Simulation summary

Compound & Symmetry & Functional & Result \\
\hline
ScZrNi₂Al₄ & Amm2 & r²SCAN & interband ε2 (0.5 eV) 21; interband ε2 (0.75 eV) 23; interband ε2 (1 eV) 31; interband ε2 (1.25 eV) 36; interband ε2 (1.5 eV) 33; interband ε2 (2 eV) 21 \\
C₁₈H₂₀MnN₄O₈ & P1̄ & r²SCAN+rVV10 shifted to the HSE06 gap & refractive index at long wavelengths 1.76; electronic permittivity 3.10; refractive index at 589 nm 2.33; birefringence at long wavelengths 0.415; birefringence at 589 nm 1.642; onset of direct absorption at 1 per μm 2.11 eV \\
Y₆AgIn₂ & P4₂/mnm & r²SCAN & volume 28 Å³/atom \\
Ba₃Pd₂Ag & R3̄c & r²SCAN & bulk modulus 35 GPa \\
Ag2BeSnTe4 & I-42m & r²SCAN+rVV10 & band centre from the Fermi level (filled shells, Te 5s) -11.64 eV; electrons per atom (filled shells, Te 5p) 4.4; band centre from the Fermi level (filled shells, Te 5p) -3.02 eV \\
La₂TiRh₄Ge₃ & P4̄m2 & r²SCAN & mean Bader basin volume (La) 20.9 Å³; mean Bader basin volume (Ti) 11.4 Å³; mean Bader basin volume (Rh) 20.6 Å³; mean Bader basin volume (Ge) 17.0 Å³ \\
Ba₅O₄ & I4/m & r²SCAN+rVV10 & mean Bader basin volume (Ba) 29.2 Å³; mean Bader basin volume (O) 17.2 Å³ \\
Na₃Cd₂SbS₆ & C2/m & r²SCAN & mean Bader basin volume (Na) 9.4 Å³; mean Bader basin volume (Cd) 16.7 Å³; mean Bader basin volume (Sb) 15.0 Å³; mean Bader basin volume (S) 29.7 Å³ \\
PdRhF₆ & R3̄ & r²SCAN & mean Bader charge (Pd) 1.57 e; mean Bader charge (Rh) 1.82 e; mean Bader charge (F) -0.57 e \\
NdPdCd₂ & Cmcm & r²SCAN & mean Bader basin volume (Nd) 21.4 Å³; mean Bader basin volume (Pd) 22.2 Å³; mean Bader basin volume (Cd) 23.1 Å³ \\
Ba2LaCu2CoO7 & Pmmm & r²SCAN+U & volume 14 Å³/atom \\
Rb₂Ca(SeO₃)₂ & R3̄m & r²SCAN+rVV10 shifted to the HSE06 gap & onset of direct absorption at 1 per μm 5.72 eV; theoretical onset above band gap 0.67 eV; onset of direct absorption at 10 per μm 5.92 eV; direct absorption at 589 nm 0.00 per μm; efficiency of an ideal solar cell 0.5 μm thick by direct absorption 0.0 % \\
Tl₃TiF₆ & Immm & r²SCAN+U & electron density of states mass 1.4 m_e; effective density of conduction states at 300 K 4e+19 per cm³; distance to the next conduction band of its spin 0.34 eV; distance to the conduction bottom of the other spin 0.02 eV; hole mass 23 m_e; hole density of states mass 15 m_e \\
TiTa2Rh9 & P4/mmm & r²SCAN & mean Bader basin volume (Ti) 9.0 Å³; mean Bader basin volume (Ta) 12.0 Å³; mean Bader basin volume (Rh) 15.3 Å³ \\
C₁₂H₁₂CuN₈ & P1̄ & r²SCAN+rVV10 & field gradient Vzz (Cu) -8.65 ×10²¹ V/m²; field gradient's asymmetry (Cu) 0.16; quadrupole coupling size (Cu) 46.0 MHz; highest NQR line (Cu) 23.1 MHz \\
half-Heusler ZrCoSn & - & HSE & theoretical band gap 0.0 eV \\